Simulation summary

crystal	symmetry	theory	DFT band gap change on transformation to the chalcopyrite structure [eV]	volume change on transformation to the chalcopyrite structure [%]
KScTe2	R-3m	the relaxation of a second structure type (r2SCAN)	1.25	26.5
O3-NaScO2	R-3m	the relaxation of a second structure type (r2SCAN)	-0.08	30.2